According to r2SCAN on HSE06 geometries, Cl incorporated on the C sublattice (ClC) in 4H-silicon carbide (#186) (4H polytype, charge +2, spin 1/2, on the hexagonal site of C, about Cs symmetry, nucleus: Si with 3 C at 1.83 Å, 1 Cl at 2.50 Å and 3 Si at 2.62 to 2.63 Å, with the most spin) (remark: the isotropic part lacks core polarization) has a ²⁹Si Fermi contact term of -140 MHz and a b(²⁹Si) (A∥ = a + 2b) of -44.7 MHz.